Calculated properties

With r2SCAN molecular dynamics, we obtain for the recoil ejection of AlF from the surface of reconstructed variant of F-bearing amorphous Al₂O₃ (21.05 eV recoil along the outward surface normal applied to AlF as a unit, bridging ligands included, 4 Al-O, 1 Al-F and 1 F-Al surface bonds, Al 2.99 Å beneath the topmost atom, 1.11 nm² supercell, T = 0 K, single MD trajectory, fragment taken as the kicked atoms with any ligands carried along, less any that detached) (remark: a learned potential made the glass) a local magnetic moment of the ejected fragment (atomic spheres) at 5.82 fs of 0.00 Bohr magnetons, a local magnetic moment of the ejected fragment (atomic spheres) at 12.01 fs of 0.00 Bohr magnetons, a local magnetic moment of the ejected fragment (atomic spheres) at 17.57 fs of 0.00 Bohr magnetons, a local magnetic moment of the ejected fragment (atomic spheres) at 24.92 fs of 0.00 Bohr magnetons, a local magnetic moment of the ejected fragment (atomic spheres) at 33.44 fs of 0.00 Bohr magnetons and a local magnetic moment of the ejected fragment (atomic spheres) at 44.22 fs of 0.14 Bohr magnetons. Calculations on the recoil ejection of HfF5 from the surface of m-HfO₂(1̄11) surface, modified from bare by replacing O with 2 F (10.7 nm⁻²) (kick along the outward normal to the group HfF5 as a whole with ligands that it shared with its neighbours, which has 2 Hf-F and 3 F-Hf bonds to the surface and whose Hf lies 1.89 Å below the highest atom, 1.31 nm² cell at 0 K, one trajectory after a recoil of 8.789 eV, the departing fragment being the kicked atoms with any ligands that hung on them, less any that have broken away) with r2SCAN molecular dynamics (remark: may be off, as the trajectory didn't conserve energy well) yield a local magnetic moment of the ejected fragment (atomic spheres) at 318 fs of 0.00 Bohr magnetons, a local magnetic moment of the ejected fragment (atomic spheres) at 383.99 fs of 0.00 Bohr magnetons and a local magnetic moment of the ejected fragment (atomic spheres) at 416.76 fs of 0.00 Bohr magnetons.